{"formula": "ordered CrS1.5Se0.5", "sg": "P3m1", "case": "under biaxial strain of -0.5% in the (0001) plane", "xc": "r²SCAN+D3(BJ)", "volume per atom [Å^3/atom]": 16.8}
{"formula": "Sr2LuIn3O8", "sg": "R-3m", "xc": "DFT-HSE06", "remark": "doubtful", "mh* (harmonic average over directions) [m0]": 2.506}
{"formula": "Ir9TaV2", "sg": "P4/mmm", "xc": "DFT-HSE06", "DOS near EF (about ±0.4 eV) [states/eV per atom]": 0.315}
{"formula": "S2Se4Ti2W", "sg": "P3m1", "xc": "PET-MAD-S 1.6 (machine-learned potential)", "remark": "doubtful: it includes the strain energy of another functional's geometry", "E_f [eV per atom]": -1.03}